First-principles data

Crystal, System, Method, Remark, Result
"amorphous mixed oxide of indium, gallium and zinc in the atomic proportions 10:1:1", "O atom (bonded to 3 In and 1 Zn; 2.72 Å from the defect) at an O vacancy (charge +2; the missing O was bonded to 2 In and 1 Zn; nearest metals Zn at 1.7 Å, In at 2.5 Å, In at 2.6 Å, In at 3.4 Å and In at 3.5 Å)", HSE06 on r2SCAN geometries, such values missed their lab check; a learned potential made the glass, nuclear quadrupole coupling constant C_Q of ¹⁷O -3.79 MHz
"amorphous mixed oxide of indium, gallium and zinc in the atomic proportions 1:1:2", "O atom (bonded to 2 Ga and 1 Zn at 1.83 to 1.94 Å), non-defective cell, melt-quench realization 8", LAK on r2SCAN geometries, such values missed their lab check; a learned potential made the glass, nuclear quadrupole coupling constant C_Q of ¹⁷O 5.39 MHz
amorphous In-Zn-O with In:Zn = 1:2, "O atom (bonded to 2 In and 2 Zn; 3.35 Å from the defect) at an O vacancy (charge +2; the missing O was bonded to 2 In and 2 Zn; nearest metals Zn at 1.9 Å, In at 1.9 Å, Zn at 2.0 Å, In at 2.5 Å and Zn at 3.0 Å)", r2SCAN, such values missed their lab check; a learned potential made the glass, nuclear quadrupole coupling constant C_Q of ¹⁷O 3.23 MHz; EFG tensor asymmetry 0.29
amorphous In-Ga-Zn oxide (In:Ga:Zn = 2:3:1), "O atom (neighbours Ga at 1.82 Å (which has 4 O), Ga at 1.86 Å (4 O), In at 2.19 Å (5 O); 3.24 Å from the defect) at an O vacancy holding one H (charge -1; as H on metal; the missing O was bonded to 1 In, 1 Ga and 2 Zn; nearest metals Zn at 1.8 Å, Zn at 1.9 Å, Ga at 2.1 Å, In at 2.4 Å and In at 3.4 Å)", LAK on r2SCAN geometries, "such values missed their lab check; a learned potential made the glass; metals trap two of the electrons, and in HSE06 such forms are almost never as stable as charge +1", nuclear quadrupole coupling constant C_Q of ¹⁷O 4.29 MHz; EFG tensor asymmetry 0.65
a-In₂O₃, "O atom (bonded to 3 In; 2.70 Å from the defect) at an O vacancy holding one H (charge +1; as H on metal; the missing O was bonded to 4 In; nearest metals In at 2.2 Å, In at 2.3 Å, In at 2.3 Å, In at 2.6 Å and In at 3.9 Å)", LAK on r2SCAN geometries, such values missed their lab check; a learned potential made the glass, nuclear quadrupole coupling constant C_Q of ¹⁷O 3.36 MHz
amorphous In-Zn-O with In:Zn = 1:3, "O atom (bonded to 4 In; 3.05 Å from the defect) at an O vacancy (charge 0; the missing O was bonded to 2 In and 2 Zn; nearest metals Zn at 1.8 Å, In at 2.2 Å, In at 2.2 Å, Zn at 2.4 Å and Zn at 3.1 Å)", LAK on r2SCAN geometries, such values missed their lab check; a learned potential made the glass; it may ionize in a larger cell, nuclear quadrupole coupling constant C_Q of ¹⁷O 1.95 MHz
a-InGaZnO₄, "O atom (bonded to 3 In and 1 Ga; to 2 In and 1 Ga without the defect; 3.87 Å from the defect) at an O vacancy holding one H (charge -1; as H on metal; the missing O was bonded to 1 In, 1 Ga and 1 Zn; nearest metals Zn at 1.7 Å, In at 1.9 Å, Ga at 2.3 Å, Ga at 2.6 Å and Ga at 3.1 Å)", r2SCAN, "such values missed their lab check; a learned potential made the glass; it may ionize in a larger cell; metals trap two of the electrons, and in HSE06 such forms are almost never as stable as charge +1", nuclear quadrupole coupling constant C_Q of ¹⁷O 2.11 MHz; EFG tensor asymmetry 0.18
amorphous In-Zn-O with In:Zn = 1:1, "O atom (bonded to 1 In and 3 Zn; 3.59 Å from the defect) at an O vacancy (charge +2; the missing O was bonded to 1 In and 2 Zn; nearest metals Zn at 2.0 Å, Zn at 2.1 Å, In at 2.2 Å, Zn at 3.4 Å and Zn at 3.6 Å)", r2SCAN, such values missed their lab check; a learned potential made the glass, nuclear quadrupole coupling constant C_Q of ¹⁷O 3.31 MHz; EFG tensor asymmetry 0.63
"amorphous mixed oxide of indium, gallium and zinc in the atomic proportions 2:1:1", "O atom (neighbours In at 2.07 Å (which has 5 O), In at 2.23 Å (6 O), In at 2.27 Å (6 O), In at 2.39 Å (5 O); 2.26 Å from the defect) at an O vacancy (charge +2; the missing O was bonded to 3 In and 1 Ga; nearest metals In at 2.2 Å, In at 2.3 Å, Ga at 2.4 Å, In at 2.5 Å and In at 3.3 Å)", r2SCAN, such values missed their lab check; a learned potential made the glass, nuclear quadrupole coupling constant C_Q of ¹⁷O 2.48 MHz; EFG tensor asymmetry 0.73
amorphous In-Ga-Zn oxide (In:Ga:Zn = 3:2:1), "O atom (bonded to 2 Ga and 1 Zn; 3.29 Å from the defect) at an O vacancy holding one H (charge -1; as H on metal; the missing O was bonded to 2 In, 1 Ga and 1 Zn; nearest metals Ga at 1.9 Å, Zn at 2.1 Å, In at 2.2 Å, In at 2.4 Å and In at 3.6 Å)", HSE06 on r2SCAN geometries, "such values missed their lab check; a learned potential made the glass; it may ionize in a larger cell; metals trap two of the electrons, and in HSE06 such forms are almost never as stable as charge +1", nuclear quadrupole coupling constant C_Q of ¹⁷O 5.79 MHz
amorphous Ga-Zn oxide (Ga:Zn = 5:1), "O atom (bonded to 2 Ga and 2 Zn; 3.38 Å from the defect) at interstitial H (charge -1; as a hydroxyl; nearest metals Ga at 2.4 Å, Ga at 2.5 Å, Zn at 2.8 Å, Ga at 2.9 Å and Ga at 3.0 Å)", r2SCAN, "such values missed their lab check; a learned potential made the glass; metals trap two of the electrons; includes a lasting rearrangement of the glass; the sign means little, as η is near 1", nuclear quadrupole coupling constant C_Q of ¹⁷O 3.20 MHz; EFG tensor asymmetry 0.95
"amorphous mixed oxide of indium, gallium and zinc in the atomic proportions 1:4:1", "O atom (bonded to 1 In and 2 Ga; 2.53 Å from the defect) at an O vacancy holding one H (charge +1; as H on metal; the missing O was bonded to 3 Ga; nearest metals Ga at 1.7 Å, Ga at 1.9 Å, Ga at 2.4 Å, Ga at 3.6 Å and Ga at 3.8 Å)", r2SCAN, such values missed their lab check; a learned potential made the glass, nuclear quadrupole coupling constant C_Q of ¹⁷O 5.44 MHz; EFG tensor asymmetry 0.49
amorphous In-Zn oxide (In:Zn = 2:1), "O atom (bonded to 3 In at 2.04 to 2.12 Å), defect-free, quenched sample 6", r2SCAN with semicore states, such values missed their lab check; a learned potential made the glass, nuclear quadrupole coupling constant C_Q of ¹⁷O 5.11 MHz
amorphous In-Ga-O with In:Ga = 3:1, "O atom (bonded to 2 In and 2 Ga at 1.98 to 2.24 Å), non-defective cell, melt-quench realization 7", LAK on r2SCAN geometries, such values missed their lab check; a learned potential made the glass, nuclear quadrupole coupling constant C_Q of ¹⁷O -2.57 MHz
amorphous In-Ga-O with In:Ga = 1:5, "O atom (bonded to 1 In and 2 Ga; 3.57 Å from the defect) at an O vacancy (charge 0; the missing O was bonded to 1 In and 2 Ga; nearest metals Ga at 1.6 Å, Ga at 2.1 Å, In at 2.2 Å, Ga at 3.0 Å and Ga at 3.3 Å)", LAK on r2SCAN geometries, such values missed their lab check; a learned potential made the glass, nuclear quadrupole coupling constant C_Q of ¹⁷O 4.90 MHz
"amorphous mixed oxide of indium, gallium and zinc in the atomic proportions 1:3:6", "O atom (bonded to 2 Ga and 1 Zn at 1.82 to 1.98 Å), non-defective cell, melt-quench realization 7", r2SCAN with semicore states, such values missed their lab check; a learned potential made the glass, nuclear quadrupole coupling constant C_Q of ¹⁷O 5.50 MHz
amorphous In-Zn-O with In:Zn = 1:5, "O atom (bonded to 4 Zn; 2.77 Å from the defect) at interstitial H (charge -1; as H on metal; nearest metals Zn at 1.7 Å, In at 1.9 Å, In at 2.8 Å, Zn at 2.8 Å and Zn at 2.9 Å)", HSE06 on r2SCAN geometries, such values missed their lab check; a learned potential made the glass; usually not the lowest form at this charge, nuclear quadrupole coupling constant C_Q of ¹⁷O 2.12 MHz
amorphous In-Ga-O with In:Ga = 1:1, "O atom (bonded to 3 Ga; 2.59 Å from the defect) at interstitial H (charge -1; as a hydroxyl; nearest metals Ga at 2.4 Å, In at 2.5 Å, In at 2.6 Å, Ga at 2.6 Å and Ga at 2.8 Å)", LAK on r2SCAN geometries, "such values missed their lab check; a learned potential made the glass; it may ionize in a larger cell; metals trap two of the electrons, and in HSE06 such forms are almost never as stable as charge +1; includes a lasting rearrangement of the glass", nuclear quadrupole coupling constant C_Q of ¹⁷O 5.53 MHz
amorphous In-Ga-O with In:Ga = 2:1, "O atom (bonded to 4 In at 2.13 to 2.32 Å) (the lower in coupling of 2 such), non-defective cell, melt-quench realization 3", r2SCAN with semicore states, such values missed their lab check; a learned potential made the glass, nuclear quadrupole coupling constant C_Q of ¹⁷O 2.12 MHz
amorphous In-Ga-O with In:Ga = 1:2, "O atom (bonded to 1 In and 2 Ga; 3.54 Å from the defect) at an O vacancy (charge 0; the missing O was bonded to 2 In and 1 Ga; nearest metals In at 1.8 Å, Ga at 1.8 Å, In at 2.5 Å, Ga at 3.6 Å and Ga at 3.6 Å)", LAK on r2SCAN geometries, such values missed their lab check; a learned potential made the glass, nuclear quadrupole coupling constant C_Q of ¹⁷O 4.56 MHz
"amorphous mixed oxide of indium, gallium and zinc in the atomic proportions 2:1:3", "O atom (bonded to 3 In; 3.60 Å from the defect) at an O vacancy holding two H (charge +2; as one H on metal and a hydroxyl; the missing O was bonded to 1 Ga and 3 Zn; nearest metals Zn at 1.9 Å, Zn at 2.0 Å, Zn at 2.3 Å, Ga at 3.1 Å and Zn at 3.4 Å)", r2SCAN, such values missed their lab check; a learned potential made the glass, nuclear quadrupole coupling constant C_Q of ¹⁷O 4.71 MHz; EFG tensor asymmetry 0.47
"amorphous mixed oxide of indium, gallium and zinc in the atomic proportions 5:1:6", "O atom (bonded to 1 In and 3 Zn at 1.96 to 2.14 Å), non-defective cell, melt-quench realization 7", LAK on r2SCAN geometries, such values missed their lab check; a learned potential made the glass, nuclear quadrupole coupling constant C_Q of ¹⁷O 2.54 MHz
amorphous Ga-Zn-O with Ga:Zn = 1:5, "O atom (bonded to 4 Zn; 3.42 Å from the defect) at interstitial H (charge +1; as a hydroxyl; nearest metals Zn at 2.3 Å, Zn at 2.4 Å, Zn at 2.4 Å, Ga at 2.6 Å and Zn at 3.1 Å)", LAK on r2SCAN geometries, such values missed their lab check; a learned potential made the glass; includes a lasting rearrangement of the glass, nuclear quadrupole coupling constant C_Q of ¹⁷O -1.74 MHz
a-Ga₂O₃, "O atom (bonded to 3 Ga; 3.88 Å from the defect) at an O vacancy with one H 2.1 Å away (charge -1; as H on metal; the missing O was bonded to 3 Ga; the metals nearest to the vacant site are Ga at 1.4 Å, Ga at 1.6 Å, Ga at 2.2 Å, Ga at 3.2 Å and Ga at 3.6 Å)", HSE06 on r2SCAN geometries, such values missed their lab check; a learned potential made the glass; metals trap two of the electrons, nuclear quadrupole coupling constant C_Q of ¹⁷O 6.33 MHz
amorphous Ga-Zn-O with Ga:Zn = 1:1, "O atom (bonded to 1 Ga and 2 Zn; 3.40 Å from the defect) (the higher in coupling of 2 such) at an O vacancy holding one H (charge -1; as H on metal; the missing O was bonded to 1 Ga and 3 Zn; nearest metals Zn at 1.7 Å, Ga at 1.7 Å, Zn at 1.8 Å, Zn at 2.1 Å and Zn at 3.7 Å)", r2SCAN, such values missed their lab check; a learned potential made the glass; it may ionize in a larger cell; metals trap two of the electrons, nuclear quadrupole coupling constant C_Q of ¹⁷O 5.01 MHz; EFG tensor asymmetry 0.42
"amorphous mixed oxide of indium, gallium and zinc in the atomic proportions 1:2:1", "O atom (bonded to 3 In and 1 Zn; 3.72 Å from the defect) at an O vacancy holding one H (charge -1; as H on metal; the missing O was bonded to 1 In and 2 Zn; nearest metals Zn at 1.7 Å, Zn at 1.9 Å, In at 2.3 Å, Ga at 3.3 Å and Ga at 3.7 Å)", r2SCAN, "such values missed their lab check; a learned potential made the glass; metals trap two of the electrons, and in HSE06 such forms are almost never as stable as charge +1", nuclear quadrupole coupling constant C_Q of ¹⁷O -2.06 MHz; EFG tensor asymmetry 0.60
amorphous In-Ga-Zn oxide (In:Ga:Zn = 1:3:2), "O atom (bonded to 1 Ga and 2 Zn; 3.01 Å from the defect) at interstitial H (charge +1; as a hydroxyl; nearest metals Zn at 2.4 Å, In at 2.5 Å, Zn at 2.6 Å, Ga at 2.8 Å and Zn at 3.5 Å)", HSE06 on r2SCAN geometries, such values missed their lab check; a learned potential made the glass, nuclear quadrupole coupling constant C_Q of ¹⁷O 4.86 MHz
amorphous In-Ga-Zn oxide (In:Ga:Zn = 3:1:2), "O atom (bonded to 1 In, 1 Ga and 2 Zn; 2.47 Å from the defect) at interstitial H (charge -1; as H on metal; nearest metals In at 1.9 Å, In at 2.0 Å, Zn at 2.3 Å, Zn at 2.8 Å and In at 3.2 Å)", r2SCAN, such values missed their lab check; a learned potential made the glass; usually not the lowest form at this charge, nuclear quadrupole coupling constant C_Q of ¹⁷O 2.25 MHz; EFG tensor asymmetry 0.61
amorphous Ga-Zn-O with Ga:Zn = 2:1, "O atom (bonded to 1 Ga and 2 Zn; 2.99 Å from the defect) at an O vacancy holding one H (charge +1; as H on metal; the missing O was bonded to 3 Ga; nearest metals Ga at 1.8 Å, Ga at 1.9 Å, Ga at 2.8 Å, Ga at 3.5 Å and Ga at 3.7 Å)", r2SCAN, such values missed their lab check; a learned potential made the glass; includes a lasting rearrangement of the glass, nuclear quadrupole coupling constant C_Q of ¹⁷O -4.25 MHz; EFG tensor asymmetry 0.76
amorphous In-Ga-Zn oxide (In:Ga:Zn = 2:1:2), "O atom (bonded to 2 In, 1 Ga and 1 Zn; to 2 In and 1 Zn without the defect; 2.64 Å from the defect) at an O vacancy with one H 2.9 Å away (charge -1; as H on metal; the missing O was bonded to 2 Ga and 1 Zn; the metals nearest to the vacant site are In at 2.1 Å, In at 2.1 Å, Zn at 2.2 Å, Zn at 3.3 Å and Ga at 3.4 Å)", LAK on r2SCAN geometries, "such values missed their lab check; a learned potential made the glass; it may ionize in a larger cell; metals trap two of the electrons, and in HSE06 such forms are almost never as stable as charge +1; includes a lasting rearrangement of the glass", nuclear quadrupole coupling constant C_Q of ¹⁷O -2.09 MHz
"amorphous mixed oxide of indium, gallium and zinc in the atomic proportions 1:1:4", "O atom (bonded to 1 In and 3 Zn at 1.90 to 2.34 Å), non-defective cell, melt-quench realization 5", r2SCAN with semicore states, "such values missed their lab check; a learned potential made the glass; the sign means little, as η is near 1", nuclear quadrupole coupling constant C_Q of ¹⁷O 3.79 MHz
amorphous In-Ga-Zn oxide (In:Ga:Zn = 4:1:1), "O atom (bonded to 3 In; 3.33 Å from the defect) at an O vacancy holding one H (charge -1; as H on metal; the missing O was bonded to 4 In; nearest metals In at 1.8 Å, In at 2.1 Å, In at 2.5 Å, In at 2.5 Å and Ga at 3.4 Å)", r2SCAN, "such values missed their lab check; a learned potential made the glass; it may ionize in a larger cell; metals trap two of the electrons, and in HSE06 such forms are almost never as stable as charge +1", nuclear quadrupole coupling constant C_Q of ¹⁷O 5.53 MHz; EFG tensor asymmetry 0.31